Calculated properties

formula & system & method & remark & quadrupole coupling C_Q of ¹⁷O [MHz] & field-gradient asymmetry η \\
\hline
low-density amorphous InGaZnO$_4$ (5.53 g/cm³) & O atom (bonded to 1 In and 2 Ga; 3.62 Å from the defect) at interstitial H (charge +1; as a hydroxyl; nearest metals Zn at 2.3 Å, Ga at 2.4 Å, Zn at 2.8 Å, Zn at 2.9 Å and Zn at 3.1 Å) & DFT (r2SCAN) & such values missed their lab check; a learned potential made the glass & 4.76 & 0.54 \\